Simulation summary

Q: What does r2SCAN give for orthorhombic Sc<sub>3</sub>NiSi<sub>6</sub> [Immm] (spin-unpolarized)?
A: The calculated band gap E<sub>g</sub> is 0.00 eV.